Simulation summary

compound	symmetry	system	theory	remark	result
Ga$_{4}$NP$_{2}$As	Cm	ε$_{biax}$ = +2.4% in the (001) plane	GFN1-xTB (tight binding)	-	total energy per atom referenced to zero strain 8.571 meV atom⁻¹; average of the two in-plane principal stresses (tension taken as positive) 2.758 GPa
ordered WS$_{0.75}$Se$_{1.25}$	P3m1	ε$_{biax}$ = -2.4% in the (0001) plane	rVV10	without LO-TO splitting	highest optical phonon frequency at Γ 404 cm^-1
VCrNi8	P4/m	+1.2% biaxial strain in the (001) plane	GGA-PBEsol	without LO-TO splitting	highest optical phonon frequency at Γ 280 cm^-1
NbCoSi	F-43m	uniaxial strain ε = +4.5% along [111]	GGA-PBEsol	-	total energy per atom referenced to zero strain 23.66 meV atom⁻¹; uniaxial tensile stress (negative in compression) 11.67 GPa
VSTe	P3m1	-	rVV10	-	C13 14.33 GPa; C33 42.14 GPa; C44 6.55 GPa; largest single-site spin moment (m$_{max}$) 1.142 μB; Poisson's ratio ν$_{H}$ in the Hill approximation 0.333
Al$_{7}$P$_{2}$As$_{3}$Sb$_{2}$	R3m	-	PET-MAD-S 1.6 (machine-learned potential)	-	minimum optical phonon frequency ω$_{min}$ at the Γ point (imaginary modes negative) 37.09 cm^-1
Pb3SnS3Se	R3m	-	GGA-PBEsol	without LO-TO splitting	highest optical phonon frequency at Γ 229 cm^-1
Ba$_{2}$Mg$_{3}$O$_{5}$	Immm	-	GGA-PBEsol	-	B$_{0}$ 105 GPa